Calculated properties

crystal & symmetry & system & theory & electron effective mass [m₀] \\
\hline
AlB$_{3}$N$_{4}$ & Imm2 & under an applied pressure of 4 GPa & GFN1-xTB (tight binding) & 0.67 \\